3-layer stack of α-In2Se3 (fourfold side down) in AbBcA BcCaB CaAbC stacking, sites lettered from the bottom, anions in capitals by LDA (remark: not checked against measurements; rough, as the gap is nearly or fully closed) → electrostatic potential step (vacuum above minus below) -2503.0 mV, out-of-plane 2D polarization (positive upward) -22.162 pC/m